Cs2Li2USe4 in C2/m by r²SCAN+rVV10 → occupied Se 4p band center relative to the valence band maximum -2.08 eV
K2NaInP2 in Ibam by r²SCAN+rVV10 → occupied P 3p band center relative to the valence band maximum -1.26 eV